DFT results

- amorphous HfO2 on amorphous Al2O3, Hf atom (bonded to 6 O at 1.93 to 2.79 Å; 2.5 Å from the defect's centre; 1.1 Å into the amorphous HfO2 from the interface) at an O vacancy (charge +2; 1.0 Å into the amorphous Al2O3 from the interface) in a stack: HSE06 (remark: one small model of the interface; includes a wider rearrangement of the stack) intrinsic-atomic-orbital (IAO) charge of Hf (ground state) 1.60 e
- dissociation of adsorbed CH3CN into adsorbed CH2CN and H on Co(0001): rev-vdW-DF2 C-H distance in the transition state (breaking bond) 1.60 Å, magnitude of the transition state's imaginary frequency (rigid slab) 966 cm-1, net Bader charge on the adsorbate in the transition state -0.89 e, zero-point correction to the forward barrier -0.17 eV
- In-Zn-O in the amorphous phase (In:Zn at. ratio 1:5), O atom (bonded to 4 Zn; 3.93 Å from the defect) at interstitial H (charge -1; as a hydroxyl; nearest metals Zn at 2.3 Å, Zn at 2.3 Å, Zn at 2.6 Å, Zn at 2.7 Å and Zn at 2.9 Å): r2SCAN (remark: not checked against measurements; a learned potential made the glass; it may ionize in a larger cell; metals trap two of the electrons, and in HSE06 such forms are almost never as stable as charge +1; without the cell's charged background, about 0.2 eV higher per unit of positive charge; with the core hole its sign may differ) initial-state O 1s binding-energy shift (relative to its element's mean in the defect-free film) 0.06 eV, initial-state O 1s binding-energy shift (relative to the same atom without the defect) 0.07 eV
- In-Zn-O in the amorphous phase (In:Zn at. ratio 1:3), O atom (bonded to 1 In and 3 Zn; to 1 In and 4 Zn without the defect; 3.80 Å from the defect) at interstitial H (charge -1; as H on metal; nearest metals Zn at 1.6 Å, Zn at 1.8 Å, In at 2.2 Å, Zn at 2.6 Å and Zn at 3.4 Å): LAK on r²SCAN geometries (remark: such values missed their lab check; a learned potential made the glass; usually not the lowest form at this charge; includes a lasting rearrangement of the glass) quadrupole coupling C_Q of ¹⁷O 2.74 MHz
- dissociation of adsorbed CH3C(O)CHCHCHCH into adsorbed CH2C(O)CHCHCHCH and H on Rh(111): RPBE//rev-vdW-DF2 activation barrier from the adsorbed reactant 0.61 eV
- gaseous WF5(SH)⁺, doublet, cation of: pentafluoro(sulfanyl)tungsten: ωB97X-D3(BJ) Hirshfeld charge on the W atom 1.04 e, least positive Hirshfeld charge on one F atom -0.11 e, most positive Hirshfeld charge on one F atom -0.06 e, Hirshfeld charge on the sulfanyl ligand 0.44 e, Hirshfeld spin population on the W atom 0.01, Hirshfeld spin population on each F atom 0.00
- rs-MgO, (111) film clamped to the lattice of NbN, space group R-3m, pseudocubic axes a ≤ b ≤ c: LDA (remark: the same calculation in PBEsol on the r2SCAN+rVV10 structure missed its lab check) optical permittivity along a 3.21, optical permittivity along b 3.21, optical permittivity along c 3.21
- shorted metal-ferroelectric-metal structure of Pca2_1 Hf0.5Zr0.5O2(001) with W(110) as top and bottom electrodes, 8 cation planes thick, ordered alloy, bcc W strained to fit the film, abrupt single-domain model, polarization counted from cubic fluorite, with W in place of all the outermost cations and 1 O added for each outermost cation at its top interface, polarized toward the top interface, at the interface that the polarization points away from: r²SCAN+rVV10 (remark: not checked against measurements) areal density of contacts from the film's O to the electrode's W 18.9 per nm², shortest length of contacts from the film's O to the electrode's W 2.07 Å, mean length of contacts from the film's O to the electrode's W 2.18 Å, areal density of contacts from the film's Zr to the electrode's W 13.9 per nm², shortest length of contacts from the film's Zr to the electrode's W 2.94 Å, mean length of contacts from the film's Zr to the electrode's W 3.40 Å
- wurtzite AlN alloyed with Ca and Si at 16.7% and 16.7% of the cation sites, respectively, single-domain (0001) epitaxial film, 0% biaxial strain, alloy modeled by one Al32Ca8Si8N48 SQS: r²SCAN+rVV10 (remark: not checked against measurements) elastic constant C11 314 GPa, elastic constant C12 130 GPa, elastic constant C13 101 GPa, elastic constant C33 297 GPa, elastic constant C44 93 GPa
- bare tungsten(110), methoxytrimethylsilane adsorbed, supercell area of 1.13 nm²: r²SCAN+rVV10 change in the cell's dipole moment on adsorption (positive if its positive end points outward) 0.85 e Å, change in work function on adsorption -1.36 eV, zero-point correction to the adsorption energy 0.00 eV, harmonic entropy of adsorption (250 °C, 1 bar) -193 J/(mol K)
- unsupported (001) thin film of brookite-phase TiO2 with 6 cation layers, H2O adsorbed on both surfaces at 5 per 50 Å² each, indexed to lattice parameters 9.2, 5.4 and 5.1 Å: one-shot HSE06 on r²SCAN+rVV10 orbitals and geometries (remark: not checked against measurements; some molecules are loosely bound and turn easily; sensitive to the arrangement of H) change in ionisation energy from the bare film (from the bulk band edge, mean of both faces) -1.12 eV
- intermediate in the homogeneous gas-phase conversion of SiH3N(CH3)2 and HI into SiH3I and HN(CH3)2 via protolysis, singlet, of the bonds that change in the reaction only the original Si-N and the new H-N are present: PW6B95-D3(BJ)//ωB97X-D3(BJ) (remark: not checked against measurements) enthalpy at 298 K relative to the separated reactants -34.6 kJ/mol
- AlSc [Pm-3m]: r2SCAN bulk modulus (uniform strain with no internal relaxation) 83 GPa
- cubic AlAs, carbon incorporated on the aluminum sublattice, defect charge -1, carrier-phonon scattering not included: PBEsol (partly with r²SCAN force constants) + T-matrix and Boltzmann transport (remark: the same calculation in r2SCAN missed its lab check on dopants that give free carriers; the defect's scattering is probably a little low; from a small supercell, whose images affect the defect strongly) threshold defect concentration (lowering the lattice thermal conductivity at 300 K by 10%) 1e+19 cm⁻³, threshold defect concentration (lowering the lattice thermal conductivity at 300 K by 50%) 1.2e+20 cm⁻³
- gas-phase dissociative ionization e⁻ + ZnMe(nBu) → Zn(nBu) + CH3⁺ + 2 e⁻: ωB97M-V//ωB97X-D3(BJ) (remark: not checked against measurements) thermochemical threshold energy at 0 K 12.88 eV
- alpha-Al2O3 [R-3c], rhodium incorporated on the aluminum sublattice: DD-RSH-CAM (remark: less sure for a partly filled d or f shell; the host's gap may be too wide) transition level above valence band (+1/0) 2.52 eV, transition level below conduction band (+1/0) 7.46 eV, transition level above valence band (0/-1) 6.33 eV, transition level below conduction band (0/-1) 3.65 eV, transition level above valence band (-1/-2) 7.16 eV, transition level below conduction band (-1/-2) 2.82 eV
- HfO2/nitrided SiO2 on Si(001), Si dangling bond (backed by two Si and one O) (charge -1; at the Si/SiO2 interface at the channel's upper face; nearest its centre are Si at 0.0 Å, O at 1.7 Å and Si at 2.4 Å) in a stack: PBEsol on HSE06 geometries (remark: atoms' shifts narrowly missed their lab check; one small model of the interface) initial-state O 1s binding-energy shift caused by the defect (one atom 4.2 Å from the defect's centre, the lower in value of 2 sorts there) -0.23 eV, initial-state O 1s binding-energy shift caused by the defect (one atom 4.2 Å from the defect's centre, the higher in value of 2 sorts there) -0.16 eV
- theta-TaN, no grain boundaries, completely diffuse surface scattering, orientation average: PBEsol + a Boltzmann size-effect model (remark: not checked against measurements; its bulk resistivity comes from a calculation that missed its lab check) thin-film resistivity at 295 K (5 nm thick) 176 μΩ cm, thin-film resistivity at 295 K (10 nm thick) 112 μΩ cm, thin-film resistivity at 295 K (20 nm thick) 74.5 μΩ cm, thin-film resistivity at 295 K (50 nm thick) 48.2 μΩ cm
- Al/Co-terminated CoAl(110) with one outermost Al atom replaced by Zn: BEEF-vdW on rescaled rev-vdW-DF2 geometries (remark: the same calculation in rev-vdW-DF2 missed its lab check on pure metals) substitution energy (Zn taken from solid Zn, Al returned to solid Al) 0.89 eV, segregation energy (from the like site 4.1 Å deep, negative if this site is favored) -0.35 eV
- the gas-phase dissociative electron attachment e⁻ + NF2Br → NF2 + Br⁻: CCSD(T)//ωB97X-D3(BJ) (remark: not checked against measurements) thermochemical threshold energy at 0 K -2.25 eV
- the reaction CHCHCHCHCCHCHCH* → CHCHCHCHC* + CHCHCH* on Al-terminated θ-CuAl2(001): RPBE//rev-vdW-DF2 (remark: the surface itself rearranges) activation barrier from the adsorbed reactant 1.33 eV
- 4H-SiC, copper incorporated on the silicon sublattice, 4H polytype, charge +1, spin 1, on the hexagonal site of Si, about C1 symmetry, nucleus: Si with 4 C at 1.86 to 1.89 Å, 1.86 Å from the atom with the most spin: PBEsol on HSE06 geometries net spin on the atom (in its Voronoi cell) 0.014 electrons
- TiI4 on the mixed silicon/titanium-terminated Ti5Si3 (0001) surface: RPBE//rev-vdW-DF2 (remark: the same calculation in rev-vdW-DF2 missed its lab check on binding energies; its magnetic state may differ from rev-vdW-DF2's; the program warned about an electronic state; some starts fell apart, so it may be short-lived) harmonic free energy of adsorption at 10 Pa (200 °C) -0.25 eV, harmonic free energy of adsorption at 10 Pa (300 °C) 0.02 eV, harmonic free energy of adsorption at 10 Pa (400 °C) 0.30 eV
- Σ11 (113)[1-10] symmetric tilt grain boundary of CaF2-structured CoSi2 with substitutional Ni on Si sites, number of solute atoms per unit GB area = 1.07 nm⁻²: r2SCAN shortest Ni-Si distance 2.15 Å, shortest Ni-Co distance 2.35 Å, expansion normal to the boundary, relative to the clean one -0.02 Å
- adsorbate-free Si(100) with p(2×2) dimer buckling, supercell area of 1.18 nm²: HSE06-D3(BJ)//r²SCAN+rVV10 highest occupied level of the slab (relative to vacuum) -5.51 eV, lowest unoccupied level of the slab (relative to vacuum) -4.70 eV
- InGaZnO4 [P2/m], Mg on Zn's site next to interstitial O, Ga and Zn ordered in rows, charge +1, spin 1/2, about Cs symmetry, nucleus: Ga with 5 O at 1.86 to 2.21 Å, 3.57 Å from the atom with the most spin, mean of 2 alike: HSE06 (remark: the isotropic part lacks core polarization) isotropic ⁶⁹Ga hyperfine coupling a -4.40 MHz, axial ⁶⁹Ga hyperfine coupling b (A∥ = a + 2b) 0.32 MHz
- dissociative attachment (e + FeO → Fe + O⁻, gas phase): B2GP-PLYP-D3(BJ)//ωB97X-D3(BJ) (remark: not checked against measurements) thermochemical threshold energy at 0 K 1.99 eV
- polar orthorhombic (Pca21) HfO2 with Ba on 3.12% of the cation sites and compensating vacancies on 1.56% of the O sites, (111) film at 0% biaxial strain, one quasi-random Hf31BaO63 cell, single domain, axis 1 the long one and 3 along the polarization as counted from fluorite: PBEsol (remark: not checked against measurements) elastic constant C11 370 GPa, elastic constant C22 362 GPa, elastic constant C33 364 GPa, elastic constant C23 120 GPa, elastic constant C13 112 GPa, elastic constant C12 140 GPa
- Al3YN4 [Cm], chromium incorporated on the aluminum sublattice, ordered alloy, Wyckoff position 2a, coordinated by 4 N at an average distance of 1.95 Å: DD-RSH-CAM (remark: this method missed its lab check) lowest stable charge -1 e
- H + F system (two neutral atoms in free space), lowest potential curve found, separated-atom asymptote set to zero: scalar-relativistic CCSD(T) (remark: not checked against measurements) interaction energy (0.6 Å apart) 1.587 eV, interaction energy (0.7 Å apart) -3.422 eV, interaction energy (0.8 Å apart) -5.453 eV
- Pt(111) bearing 0.9 terrace F per nm², etch step *PtF4 + *F → PtF5(g) (the Pt is an adatom, and takes F from the terrace), cell area 1.07 nm²: RPBE//r²SCAN+rVV10 (remark: not checked against measurements; its electronic state is in doubt) activation barrier (from the start of the path) 0.90 eV, reverse barrier (from the adsorbed products) 0.59 eV
- attack of aqueous H3PO4 on SiH(SiH3)2–H (molecular model of Si) with Si–H bond rupture, 3 more waters included explicitly, 1 mol dm⁻³ etchant, proceeds directly with no adduct: DLPNO-CCSD(T)/CBS//B3LYP-D4 plus ωB97M-V/SMD solvation (remark: this method missed its lab check) Gibbs energy of the reactant complex relative to the separated reactants (25 °C) 34.1 kJ/mol, Gibbs energy of the transition state relative to the separated reactants (Si-O forms, Si-H breaks and 2 H transfers, 25 °C) 127.9 kJ/mol, Gibbs energy of the product complex relative to the separated reactants (25 °C) -21.1 kJ/mol